{"formula": "orthorhombic Ti5CN7", "sg": "Pmmm, #47", "case": "temperature: 1600", "xc": "PET-OMat", "mean CLTE, 300 K to 1600 K (MD, universal potential) [10⁻⁶/K]": 10.9}